DFT results

- ZrMoS3Te (P3m1), neutral Mo-on-Zr antisite (site 2 of 2), 36-atom cell, from the pure elements: DFT-LDA (remark: doubtful: it includes the strain energy of another functional's geometry) defect formation energy 2.2 eV
- trigonal lithium hexafluorozirconate, neutral missing Li atom (VLi), 27-atom supercell, elemental reference states: SevenNet-0+D3(BJ) (machine-learned potential) defect formation energy 6.4 eV